First-principles data

Calculations on BaSi2 (space group P4332) (+0.5% uniaxial strain along [001]) with vdW-DF3-opt2 yield a strain energy per atom of 0.107 meV/atom and a stress along the uniaxial loading direction (positive for tension) of 0.290 GPa.

With rev-vdW-DF2, we obtain for Hf2Ge (space group I4/mcm, #140) (ε_[100] = +4.5%, uniaxial) a strain energy per atom of 24.13 meV/atom and a stress along the uniaxial loading direction (positive for tension) of 8.847 GPa.

With PBEsol, we obtain for AlBAs2 (space group P-4m2, #115) (ε_[001] = +0.8%, uniaxial) a strain energy per atom of 0.535 meV/atom and a stress along the uniaxial loading direction (positive for tension) of 1.224 GPa.

Calculations on galena (PbS) (space group Fm-3m) (+4.5% shear strain between [110] and [001]) with rVV10 yield a strain energy per atom of 3.341 meV/atom and a stress in shear of 0.867 GPa.

Calculations on CdIn4P4Se (space group R3m) (+1.2% shear strain between [1-100] and [11-20]) with SevenNet-0 (machine-learned potential) yield a strain energy per atom of 0.334 meV/atom and a stress in shear of 0.328 GPa.

With LDA, we obtain for NaCdPO4 (space group I-4) (-3% biaxial strain in the (100) plane) a strain energy per atom of 6.223 meV/atom and a half-trace of the in-plane stress tensor (compression negative) of -2.353 GPa.

With SG4, we obtain for Ga6AlAsSb6 (space group Imm2, #44) (ε_[100] = -1%, uniaxial) a strain energy per atom of 0.788 meV/atom and a stress along the uniaxial loading direction (positive for tension) of -0.861 GPa.

With MACE-MPA-0 (machine-learned potential), we obtain for Nb2AuC (space group R-3m, #166) (+0.5% isotropic strain within the (10-10) plane) a strain energy per atom of 0.510 meV/atom and a half-trace of the in-plane stress tensor (compression negative) of 1.069 GPa.

With PBEsol, we obtain for Cu6SnWSe4S4 (space group Imm2, #44) (+0.8% isotropic strain within the (010) plane) a strain energy per atom of 0.812 meV/atom and a half-trace of the in-plane stress tensor (compression negative) of 0.789 GPa.

Calculations on Ga3AlN4 (space group R3m) (-1.6% uniaxial strain along [11-20]) with PET-OMat-S (machine-learned potential) yield a strain energy per atom of 2.665 meV/atom and a stress along the uniaxial loading direction (positive for tension) of -4.732 GPa.

With HSE12, we obtain for VFeF6 (space group R-3, #148) (+2% (0001) biaxial strain, out-of-plane dimension fixed) (remark: doubtful: the cell's symmetry or starting geometry may have kept it from a lower structure) a strain energy per atom of 6.867 meV/atom and a half-trace of the in-plane stress tensor (compression negative) of -3.028 GPa.

With r2SCAN, we obtain for InGa2AlAs4 (space group Pmm2, #25) (+2.4% isotropic strain within the (100) plane) a strain energy per atom of 12.50 meV/atom and a half-trace of the in-plane stress tensor (compression negative) of 3.358 GPa.

With PET-OMat-S+D3(BJ) (machine-learned potential), we obtain for SrThBr6 (space group R-3) (-1% biaxial strain in the (0001) plane) a strain energy per atom of 0.546 meV/atom and a half-trace of the in-plane stress tensor (compression negative) of -0.253 GPa.

With rVV10, we obtain for Tl2Pb2S3 (space group C2/m, #12) (-1% isotropic strain within the (001) plane) a strain energy per atom of 1.212 meV/atom and a half-trace of the in-plane stress tensor (compression negative) of -0.689 GPa.

Calculations on Al2Se2Te (space group I41md, #109) (-4.5% strain along the [100] axis, no transverse cell relaxation) with PET-OMAD-S (machine-learned potential) yield a strain energy per atom of 10.27 meV/atom and a stress along the uniaxial loading direction (positive for tension) of -2.725 GPa.

Calculations on MgYAuGa (space group F-43m, #216) (ε_[110] = +1%, uniaxial) with LDA yield a strain energy per atom of 0.578 meV/atom and a stress along the uniaxial loading direction (positive for tension) of 0.921 GPa.